First-principles data

Compound; Symmetry; System; Theory; Result
Cu2MoO4; P-1; -; DFT (r2SCAN); formation energy -1.39 eV per atom
Sc2Ti3Ge4; Pnma; (120) surface; DFT (r2SCAN); work function 3.95 eV
monoclinic Ba2CuO2I; P21/m, No. 11; -; r2SCAN+rVV10; "shear modulus 12 GPa; Young's modulus 33 GPa"
Fe7Ni5; Cmmm; -; DFT (r2SCAN); "elongation of the equilibrium shape 1.023; flatness of the equilibrium shape 1.02; mean surface energy of the equilibrium shape 2.37 J/m²; formation energy of a 5 nm particle 0.176 eV per atom; sphericity of the equilibrium shape 0.95"